Simulation summary

Mg2ZnSSe2 (Cmc21), (100) surface, 12.3 Å film
functional: r2SCAN meta-GGA
ionisation energy: 6.34 eV

InGaAl3P5 (Imm2), (100) surface, 7.8 Å film
functional: r2SCAN meta-GGA
ionisation energy: 5.71 eV